Crystal & Space group & Theory & Result \\
\hline
monoclinic Ba24RhN7F24 & Cm, No. 8 & r2SCANh & volume 23.1 Å³/atom \\
Zr2Al5Ge & Cmmm & DFT-PBEsol & shear modulus 91 GPa; Young's modulus 214 GPa \\
orthorhombic Ga3AlN4 & Cmc2_1, No. 36 & r2SCAN+rVV10 & formation energy -0.95 eV/atom \\
tetragonal ZrSnSe & P4/nmm, No. 129 & DFT-r2SCAN & formation energy -0.96 eV/atom \\
Ca8As2S5 & Cmc21 & r2SCANh & computed band gap 1.58 eV \\
YAlSi & I41md & DFT-r2SCAN & magnetic moment 0.00 μB/atom \\
trigonal BiMg2Te2 & P-3m1, No. 164 & r2SCAN+rVV10 & computed band gap 0.11 eV \\
cubic SrIr2 & Fd-3m, No. 227 & DFT-r2SCAN & surface energy of the lowest termination of the easiest face 0.96 J/m²; work function of the lowest termination of the easiest face 1.55 eV \\